First-principles data

Q: What does anisotropic Eliashberg theory in r²SCAN give for Be3Ti4N6 [R3m]?
A: The Tc (anisotropic Eliashberg, r2SCAN) is 5.2 K.

Task: estimate the anisotropic Eliashberg theory in r²SCAN result for Ra2ThAu6 [P6/mmm].
Answer: Tc (anisotropic Eliashberg, r2SCAN) 1.1 K

Q: What does anisotropic Eliashberg theory in r²SCAN give for ZrNb2N [P4/nmm]?
A: The Tc (anisotropic Eliashberg, r2SCAN) is 11.9 K.

Q: What does anisotropic Eliashberg theory in r²SCAN give for Ra8Hg4Sn3Bi [P4/mmm]?
A: The Tc (anisotropic Eliashberg, r2SCAN) is 1.4 K.

Q: What does anisotropic Eliashberg theory in r²SCAN give for Pd6BH3 [P31m]?
A: The Tc (anisotropic Eliashberg, r2SCAN) is 0.1 K.

Q: What does anisotropic Eliashberg theory in r²SCAN give for In3S4 [Cmmm]?
A: The Tc (anisotropic Eliashberg, r2SCAN) is 0.2 K.

Task: estimate the anisotropic Eliashberg theory in r²SCAN result for ZrPd2Be3 [P6/mmm].
Answer: Tc (anisotropic Eliashberg, r2SCAN) 22.7 K

Task: estimate the anisotropic Eliashberg theory in r²SCAN result for Sc4SiTe3 [P2/c].
Answer: Tc (anisotropic Eliashberg, r2SCAN) 0.0 K